Q: What does MACE-MPA-0 (machine-learned potential) give for the lanthanum yttrium aluminum oxide LaYAl$_{2}$O$_{6}$ [#123]?
A: The Voigt–Reuss–Hill shear modulus is 123.3 GPa, the Young's modulus E in the Hill approximation is 305.2 GPa, the C11 is 333.6 GPa, the C12 is 126.9 GPa, the C13 is 122.0 GPa and the C33 is 338.5 GPa.

Q: What does PET-OMat-S (machine-learned potential) give for FeIr$_{3}$ intermetallic [#221] (remark: not the ground state)?
A: The Voigt–Reuss–Hill shear modulus is 160.1 GPa, the Young's modulus E in the Hill approximation is 353.8 GPa, the C11 is 300.1 GPa, the C12 is 73.92 GPa, the C44 is 202.1 GPa and the ν$_{VRH}$ is 0.105.